DFT results

Crystal & Symmetry & System & Method & Median group velocity of heat-carrying phonons along the direction of lowest thermal conductivity [km/s] & Median phonon scattering time for heat-carrying modes in the direction of poorest heat conduction [ps] \\
\hline
ZrTeSeS & P2$_{1}$/m, No. 11 & calculated at 600 K & r2SCAN+rVV10 & 1.5 & 37 \\